Computed values

## hexagonal SrAu3Ag2 in P6/mmm
DFT-r2SCAN results
heat of formation: -0.39 eV per atom

## MgSn2S3 in I4/mmm
DFT-r2SCAN results
heat of formation: -0.78 eV per atom

## tetragonal CoCu2In in P4/mmm
DFT-HSE06 results
remark: doubtful: it includes the strain energy of another functional's geometry
heat of formation: 0.28 eV per atom

## tetragonal ScTiAg in P4/nmm
DFT-PBEsol results
heat of formation: -0.10 eV per atom